## In2NAs [R3m], (11-20) surface, 3.9 Å film
r²SCAN results
electron affinity: 3.82 eV

## alpha-GeTe [R3m], (11-20) surface, 12.7 Å film
r²SCAN results
electron affinity: 4.10 eV
observed: GeTe (R3m): electron affinity = 4.2 eV (2e+20 carriers per cm³, from Al-Al2O3-GeTe junction, tunnelling)

## Ga$_{3}$AlAs$_{4}$ [Cm], (010) surface plane, 6.1 Å film
GGA-PBE results
electron affinity: 4.44 eV

## Ta2O5 [Cmmm], (010) surface, 19.5 Å film
GGA-PBEsol results
electron affinity: 4.71 eV
observed: Ta2O5 (phase not stated): electron affinity = 3.3 eV

## GeSi3 [R3m], (11-20) surface, 9.7 Å film, hydrogen-capped
GGA-PBEsol results
electron affinity: 3.65 eV

## MgZnSSe [R3m], (11$\bar{2}$0) surface plane, 6.0 Å film
GGA-PBE results
electron affinity: 3.52 eV

## Cd$_{2}$Hg$_{3}$SeTe$_{4}$ [Imm2], (100) surface plane, 6.8 Å film
LAK results
electron affinity: 3.93 eV

## cadmium oxide [P4$_{2}$/mnm], (001) surface plane, 5.4 Å film
PBEsol+D3 results
electron affinity: 4.78 eV